{"compound": "AsP", "space_group": "No. 166", "system": "S-on-P substitution (S_{P}), 1 in 26", "method": "r²SCAN+D3(BJ)", "energy of substitution [eV]": 0.9}
{"compound": "MoRuCoSi3", "space_group": "No. 160", "system": "Mn-on-Mo substitution (Mn_{Mo}) (4-fold site), 1 in 6", "method": "r²SCAN+rVV10", "energy of substitution [eV]": 0.2}
{"compound": "ordered TaW0.75Mo0.25", "space_group": "No. 47", "system": "Pb-on-Ta substitution (Pb_{Ta}) (next to 4 Mo and 4 W), 1 in 16", "method": "DFT (r2SCAN)", "energy of substitution [eV]": 2.5}
{"compound": "Ba3ZrRu2O9", "space_group": "No. 194", "system": "Cl-on-O substitution (Cl_{O}) (next to 2 Ru), 1 in 18", "method": "DFT (r2SCAN)", "energy of substitution [eV]": 1.9}